Crystal  System  Theory  Remark  Result
reaction Ru(acac)3* → Ru(CH3C(O)CHC(CH2)O)(acac)2* + H* on Al/Ru-terminated RuAl(110)  acac: acetylacetonate  rev-vdW-DF2  this method missed its lab check; the barrier may be far too high, as the path may not begin at the reactant's lowest pose  forward activation barrier from the adsorbed reactant 0.32 eV; energy of the activated complex relative to the reactant in the gas phase -3.67 eV
the gas-phase ligand exchange Ta(CH3)3Cl2 + GeH4 → TaH(CH3)2Cl2 + GeH3CH3  -  PBE0-D3(BJ)//ωB97X-D3(BJ)  not checked against measurements  singlet TS enthalpy relative to isolated reactants (T = 298 K) 133.4 kJ mol⁻¹